r2SCAN+rVV10 run on Cu3SbSe3 (space group P2_12_12_1, orthorhombic) finished: G = 17 GPa, elastic modulus (E) = 46 GPa
r²SCAN run on Y3ScS6 (space group Pnnm, orthorhombic) finished: G = 44 GPa, elastic modulus (E) = 113 GPa
r²SCAN run on LaPd6Cu6 (space group Immm, orthorhombic) finished: G = 52 GPa, elastic modulus (E) = 139 GPa
r²SCAN run on NiPtSi2 (space group P2_1/m, monoclinic) finished: G = 86 GPa, elastic modulus (E) = 224 GPa
PBEsol run on Ti6InBi (space group Amm2, orthorhombic) finished: G = 51 GPa, elastic modulus (E) = 133 GPa
r²SCAN run on Ti6O2N (space group P-31m, trigonal) finished: G = 102 GPa, elastic modulus (E) = 263 GPa
r²SCAN run on CrCo6Ga5 (space group Cmmm) finished: G = 92 GPa, elastic modulus (E) = 236 GPa
r2SCAN+rVV10 run on Sc3Ni4Si4 (space group Immm, orthorhombic) finished: G = 104 GPa, elastic modulus (E) = 254 GPa
r2SCAN+rVV10 run on BaAg4Te3 (space group Cmcm, orthorhombic) finished: G = 11 GPa, elastic modulus (E) = 30 GPa
r2SCAN+rVV10 run on TlLa4Te3 (space group I4/mmm, tetragonal) finished: G = 29 GPa, elastic modulus (E) = 74 GPa
r2SCAN+rVV10 run on ZrAsTe (space group Immm, orthorhombic) finished: G = 47 GPa, elastic modulus (E) = 116 GPa
r2SCAN+rVV10 run on BaMgSb2 (space group I4/mmm) finished: G = 28 GPa, elastic modulus (E) = 68 GPa
r2SCAN+rVV10 run on In5Se8 (space group F-43m, cubic) finished: G = 9 GPa, elastic modulus (E) = 24 GPa
r2SCAN+rVV10 run on Ag3PTe4 (space group Pmn21) finished: G = 12 GPa, elastic modulus (E) = 33 GPa
r²SCAN run on Nb2Te2Se (space group P2_1/m, monoclinic) finished: G = 17 GPa, elastic modulus (E) = 42 GPa
r²SCAN run on RbLa2CuS4 (space group Cmcm, orthorhombic) finished: G = 26 GPa, elastic modulus (E) = 67 GPa